Computed values

With r2SCAN with HSE06 band edges, we obtain for the Al_Mg defect in Ag₂MgSnS₄ (space group I4̄, no. 82) (growth conditions giving the lowest defect formation energy) (remark: further charges may be stable) a formation energy (charge +1, Fermi level at VBM) of -0.66 eV and a formation energy (charge -1, Fermi level at VBM) of 3.35 eV.
With r2SCAN with HSE06 band edges, we obtain for the V_S defect in Zn₅SeS₄ (space group I4̄m2, no. 119) (4f position, fractional coordinates 0, 0.5, 0.65, optimal growth conditions for forming this defect) a formation energy (charge +2, Fermi level at VBM) of -0.89 eV, a formation energy (charge +1, Fermi level at VBM) of 1.01 eV, a formation energy (charge 0, Fermi level at VBM) of 2.10 eV, a formation energy (charge -1, Fermi level at VBM) of 4.76 eV and a formation energy (charge -2, Fermi level at VBM) of 7.46 eV.
With r2SCAN with HSE06 band edges, we obtain for Al on Ge's site in ZnGeAsP (space group Cc) (in the growth that favours it most) a formation energy (charge 0, Fermi level at VBM) of 0.61 eV and a formation energy (charge -1, Fermi level at VBM) of 0.63 eV.
With r2SCAN with HSE06 band edges, we obtain for the La_Hg defect in Mg₄HgS₅ (space group R3m, no. 160) (growth conditions giving the lowest defect formation energy) (remark: further charges may be stable) a formation energy (charge +1, Fermi level at VBM) of 0.25 eV and a formation energy (charge -1, Fermi level at VBM) of 4.47 eV.